ordered Ba₀.₂₅Sr₀.₇₅Te in Pm3̄m, cubic | r2SCAN+rVV10 | formation energy -2.04 eV/atom
BaCa₂Ga in P4/mmm, tetragonal | r²SCAN | magnetic moment 0.00 μB/atom
GaCmTeO₆ in P3̄1c, trigonal | r²SCAN | electron effective mass 0.45 m_e
BaAsSe3 in P21/c | r2SCAN+rVV10 | electron mass (at 4° from the normal to the bc plane) 1.4 m_e | electron mass (along b) 3.3 m_e | electron mass (at 4° from c) 5.4 m_e
rhombohedral perovskite BiAlO₃ | GW (G₀W₀@r2SCAN) | theoretical least direct gap 4.47 eV | quasiparticle weight at valence top 0.77 | quasiparticle weight at conduction bottom 0.83 | theoretical band gap with spin-orbit coupling 4.00 eV | theoretical least direct gap with spin-orbit coupling 4.06 eV
La₅Pd in Cmmm, orthorhombic | r²SCAN | states at the Fermi level 1.23 per eV per atom
Y₁₂Cr₅C₁₅ in P6̄2m, hexagonal | r²SCAN | magnetic moment 0.00 μB/atom
MnSc2Se4 in Fd-3m | r²SCAN | shear modulus 23.5 GPa | Young's modulus 63.0 GPa | Poisson ratio 0.34 | density 4.45 g/cm³ | hydrostatic bulk modulus 64.4 GPa | universal anisotropy index 0.54
Sc3NiSn2 in Pnma | r²SCAN | states at Fermi level with spin-orbit coupling 0.40 per eV per atom
Ca₂LaYSe₄ in P2/m, monoclinic | r2SCAN+rVV10 | colour CIELAB (L*) 38 | colour CIELAB (a*) 8 | colour CIELAB (b*) -1 | colour CIELAB (C*) 8
La4Ni2Ag3 in P2/m | r²SCAN | width of hyperbolic range 0.00 eV | mean interband ε2 from 800 to 2500 nm 36
C₃H₇MgNO₇ in P2₁2₁2₁, orthorhombic | r2SCAN+rVV10 shifted to the HSE06 gap | refractive index at long wavelengths 1.52 | electronic permittivity 2.30 | refractive index at 589 nm 1.53 | birefringence at long wavelengths 0.057 | birefringence at 589 nm 0.059 | Abbe number 62
CaRh₂Ga₅ in Immm, orthorhombic | r²SCAN | formation energy -0.58 eV/atom
Cs₂Rb₃AtO₆ in C2/m, monoclinic | r²SCAN | field gradient Vzz (Cs) -15.6 ×10²¹ V/m² | field gradient's asymmetry (Cs) 0.72 | quadrupole coupling size (Cs) 1.29 MHz | highest NQR line (Cs) 0.261 MHz | field gradient Vzz (At) -0.64 ×10²¹ V/m² | field gradient's asymmetry (At) 0.03
Ba₃Ca₄Sn₄ in Immm, orthorhombic | r²SCAN | theoretical least direct gap with spin-orbit coupling 0.31 eV
Au₂SbTe₂ in P3̄m1, trigonal | r2SCAN+rVV10 | nearest neighbours (Au–Te) 2.76 Å | nearest neighbours (Au–Sb) 2.87 Å